{"formula": "GaN (gallium nitride)", "case": "Si atom occupying a Ga lattice site next to a Fe atom occupying a Ga lattice site, charge +1, spin 5/2, about C1 symmetry, nucleus: Ga with 4 N at 1.93 to 2.01 Å, 3.15 Å from the atom with the most spin", "xc": "DFT-HSE06", "remark": "the isotropic part lacks core polarization", "isotropic ⁶⁹Ga hyperfine coupling a [MHz]": 7.21, "axial ⁶⁹Ga hyperfine coupling b (A∥ = a + 2b) [MHz]": 0.98}